{"compound": "PtPdS4", "system": "ultrathin sheet, biaxial strain ε∥ = -3%", "method": "rev-vdW-DF2", "ionization energy [eV]": 6.0}
{"compound": "Pb2CGe", "space_group": "P3m1, trigonal", "method": "PET-MAD-S 1.6 (machine-learned potential)", "remark": "doubtful: it includes the strain energy of another functional's geometry", "formation energy [eV per atom]": 1.0}
{"compound": "GaInAl2N4", "space_group": "P4/mmm", "method": "AM05", "electron effective mass [electron masses]": 0.26}
{"compound": "ReSTe", "space_group": "R3m", "method": "PBE+D3(BJ)", "density of states within about 0.2 eV of the Fermi level [states/eV per atom]": 0.807, "mean Fermi velocity [10⁵ m/s]": 2.931, "shear modulus (Hill average) [GPa]": 23.55, "Young's modulus (Hill average) [GPa]": 61.75, "elastic constant C11 [GPa]": 136.8, "elastic constant C12 [GPa]": 18.72}
{"compound": "NiAs-type platinum monobismuthide", "system": "P = 3 GPa", "method": "DFT (r2SCAN)", "density of states within about 0.2 eV of the Fermi level [states/eV per atom]": 0.426, "mean Fermi velocity [10⁵ m/s]": 9.520}
{"compound": "cubic perovskite PbSnO3", "space_group": "Pm-3m", "method": "DFT (PBE)", "Poisson's ratio (Hill average)": 0.266, "longitudinal speed of sound in a polycrystal [km/s]": 5.335, "transverse speed of sound in a polycrystal [km/s]": 3.012, "elastic Debye temperature [K]": 413.6}
{"compound": "Na2AgAl3O6", "space_group": "C2/c, monoclinic", "method": "MACE-MPA-0 (machine-learned potential)", "shear modulus (Hill average) [GPa]": 68.99, "Young's modulus (Hill average) [GPa]": 178.5, "highest zone-centre vibration of the computed cell [cm⁻¹]": 634.9, "energy relative to the C2/m order with 67% unlike pairs [meV/atom]": -8.911, "Poisson's ratio (Hill average)": 0.293, "longitudinal speed of sound in a polycrystal [km/s]": 7.278}
{"compound": "B2 WMo", "space_group": "Pm-3m", "method": "vdW-DF-C09", "bulk modulus [GPa]": 308}